{"compound": "tetragonal AgCuAsO4", "space_group": "I-4", "system": "+3% shear strain between [100] and [001]", "method": "HISS", "computed bandgap [eV]": 3.9}
{"compound": "trigonal ScGe2BiSe5", "space_group": "P3m1", "method": "HSE12s", "computed bandgap [eV]": 0.0}
{"compound": "monoclinic CdHg3O4", "space_group": "Pm", "system": "+2% biaxial strain in the (010) plane", "method": "DFT (LDA)", "computed bandgap [eV]": 0.4}
{"compound": "zinc oxide (ZnO)", "method": "TASK", "computed bandgap [eV]": 2.1, "observed": "band gap = 3.2 eV (wurtzite)"}
{"compound": "monoclinic Pb2Sn2HgS5", "space_group": "Cm", "system": "+1.5% biaxial strain in the (010) plane", "method": "hybrid DFT (HSE06)", "computed bandgap [eV]": 1.1}
{"compound": "monoclinic BaSr3Mg2Sb4", "space_group": "Cm", "method": "HISS", "computed bandgap [eV]": 1.6}
{"compound": "SrCO3", "space_group": "R3m", "method": "DD-r2SCANH", "computed bandgap [eV]": 8.5}
{"compound": "cubic NaCdIrH6", "space_group": "F-43m", "method": "HISS+SOC", "computed bandgap [eV]": 5.1}